formula & space group & theory & onset of direct absorption at 1 per μm [eV] & calculated onset above band gap [eV] & onset of direct absorption at 10 per μm [eV] & direct absorption at 589 nm [per μm] & efficiency of an ideal solar cell 0.5 μm thick by direct absorption [%] \\
\hline
TlCoCl$_3$ & No. 194 & r2SCAN+U shifted to the HSE06 gap & 4.30 & 0.08 & 5.17 & 0.00 & 0.0 \\